- BaMgRhIn3 (Pmma): r2SCAN meta-GGA elastic constant C44 35.3 GPa, elastic constant C55 21.4 GPa, elastic constant C66 47.5 GPa
- CoRuGa2 (P4/mmm): r2SCAN meta-GGA elastic constant C11 336 GPa, elastic constant C12 107 GPa, elastic constant C13 138 GPa, elastic constant C33 307 GPa, elastic constant C44 123 GPa, elastic constant C66 85.4 GPa
- Th3P4-type Zr3N4: r2SCAN meta-GGA elastic constant C11 362 GPa, elastic constant C12 110 GPa, elastic constant C44 99.9 GPa
- Mg3PtAg (Cmcm): r2SCAN meta-GGA elastic constant C44 59.5 GPa, elastic constant C55 13.7 GPa, elastic constant C66 59.5 GPa
- Zr2Cr30P19 (P-6): r2SCAN meta-GGA elastic constant C11 229 GPa, elastic constant C12 29.0 GPa, elastic constant C13 67.4 GPa, elastic constant C33 251 GPa, elastic constant C44 118 GPa
- Zn(NO3)2 (R-3): r2SCAN meta-GGA elastic constant C15 0.2 GPa
- C15H11NO (P-1): r2SCAN+rVV10 elastic constant C11 17.6 GPa, elastic constant C12 6.3 GPa, elastic constant C13 9.0 GPa, elastic constant C22 37.0 GPa, elastic constant C23 6.0 GPa, elastic constant C33 26.7 GPa
- Zr6As2N (C2/m): r2SCAN meta-GGA elastic constant C46 12.5 GPa
- Ca6AuIn2 (P42/mnm): r2SCAN meta-GGA elastic constant C11 52.2 GPa, elastic constant C12 21.2 GPa, elastic constant C13 17.6 GPa, elastic constant C33 66.6 GPa, elastic constant C44 24.6 GPa, elastic constant C66 19.3 GPa
- CuTeSeCl (P21/c): r2SCAN+rVV10 elastic constant C11 65.7 GPa, elastic constant C12 23.6 GPa, elastic constant C13 16.5 GPa, elastic constant C22 26.4 GPa, elastic constant C23 13.8 GPa, elastic constant C33 30.5 GPa
- C10H18O4 (P-1): r2SCAN+rVV10 elastic constant C24 -6.6 GPa, elastic constant C25 2.9 GPa, elastic constant C26 -8.4 GPa, elastic constant C34 -3.9 GPa, elastic constant C35 0.2 GPa, elastic constant C36 -3.0 GPa
- IrWTe4 (Cm): r2SCAN+rVV10 elastic constant C44 46.5 GPa, elastic constant C55 12.7 GPa, elastic constant C66 18.8 GPa, elastic constant C15 1.4 GPa, elastic constant C25 -3.7 GPa, elastic constant C35 -21.7 GPa
- Ti4Pd2Zn5 (P2/m): r2SCAN meta-GGA elastic constant C11 235 GPa, elastic constant C12 56.3 GPa, elastic constant C13 93.6 GPa, elastic constant C22 197 GPa, elastic constant C23 65.1 GPa, elastic constant C33 227 GPa
- Y3Au2Ge4 (C2/m): r2SCAN meta-GGA elastic constant C46 -10.5 GPa
- Ca2Mg3Pt2 (C2/m): r2SCAN meta-GGA elastic constant C44 40.2 GPa, elastic constant C55 26.8 GPa, elastic constant C66 31.6 GPa, elastic constant C15 2.0 GPa, elastic constant C25 3.1 GPa, elastic constant C35 7.9 GPa
- NaCuZrTe3 (Pnma): r2SCAN+rVV10 elastic constant C11 36.3 GPa, elastic constant C12 17.2 GPa, elastic constant C13 20.1 GPa, elastic constant C22 88.7 GPa, elastic constant C23 20.4 GPa, elastic constant C33 76.7 GPa
- V2Cu (P21/m): r2SCAN meta-GGA elastic constant C44 75.6 GPa, elastic constant C55 62.6 GPa, elastic constant C66 44.6 GPa, elastic constant C15 -3.7 GPa, elastic constant C25 8.3 GPa, elastic constant C35 -8.9 GPa
- FeTa2F12 (P-1): r2SCAN+U+rVV10 elastic constant C11 38.1 GPa, elastic constant C12 11.2 GPa, elastic constant C13 13.3 GPa, elastic constant C22 53.1 GPa, elastic constant C23 19.1 GPa, elastic constant C33 37.4 GPa
- V12RhSi3 (Pmmm): r2SCAN meta-GGA elastic constant C44 99.3 GPa, elastic constant C55 101 GPa, elastic constant C66 93.6 GPa
- CaCo(SO4)2 (C2/m): r2SCAN+U elastic constant C11 90.2 GPa, elastic constant C12 36.9 GPa, elastic constant C13 29.5 GPa, elastic constant C22 169 GPa, elastic constant C23 67.2 GPa, elastic constant C33 102 GPa
- C7H6CuMo2N4O7 (P-1): r2SCAN+rVV10 elastic constant C11 73.4 GPa, elastic constant C12 17.6 GPa, elastic constant C13 32.5 GPa, elastic constant C22 83.9 GPa, elastic constant C23 18.9 GPa, elastic constant C33 47.1 GPa
- MnPd2Pt9 (P4/mmm): r2SCAN meta-GGA elastic constant C11 305 GPa, elastic constant C12 216 GPa, elastic constant C13 206 GPa, elastic constant C33 305 GPa, elastic constant C44 89.7 GPa, elastic constant C66 102 GPa
- BaMgF6 (C2/m): r2SCAN meta-GGA elastic constant C46 -2.5 GPa
- AgTaTeO6 (P-31c): r2SCAN meta-GGA elastic constant C11 222 GPa, elastic constant C12 145 GPa, elastic constant C13 36.4 GPa, elastic constant C33 61.5 GPa, elastic constant C44 9.7 GPa, elastic constant C15 1.2 GPa
- ZnCo2S4 (Fd-3m): r2SCAN meta-GGA elastic constant C11 183 GPa, elastic constant C12 84.0 GPa, elastic constant C44 74.1 GPa
- Ba2InReO6 (Fm-3m): r2SCAN meta-GGA elastic constant C11 228 GPa, elastic constant C12 127 GPa, elastic constant C44 69.4 GPa
- Rb6HgS4 (P63mc): r2SCAN+rVV10 elastic constant C11 40.5 GPa, elastic constant C12 18.8 GPa, elastic constant C13 17.0 GPa, elastic constant C33 26.0 GPa, elastic constant C44 10.7 GPa
- Ag3Hf2F14 (P-1): r2SCAN meta-GGA elastic constant C44 33.6 GPa, elastic constant C55 30.8 GPa, elastic constant C66 55.0 GPa, elastic constant C14 11.9 GPa, elastic constant C15 2.6 GPa, elastic constant C16 -2.5 GPa
- MnP-type PdGe (Pnma): r2SCAN meta-GGA elastic constant C44 63.2 GPa, elastic constant C55 84.2 GPa, elastic constant C66 75.3 GPa
- HfPtAl5 (P4/mmm): r2SCAN meta-GGA elastic constant C11 236 GPa, elastic constant C12 46.3 GPa, elastic constant C13 85.6 GPa, elastic constant C33 215 GPa, elastic constant C44 59.3 GPa, elastic constant C66 55.0 GPa
- BaPdGa3 (Cmcm): r2SCAN meta-GGA elastic constant C44 42.7 GPa, elastic constant C55 45.6 GPa, elastic constant C66 38.8 GPa
- Y5S6 (C2/m): r2SCAN meta-GGA elastic constant C46 22.5 GPa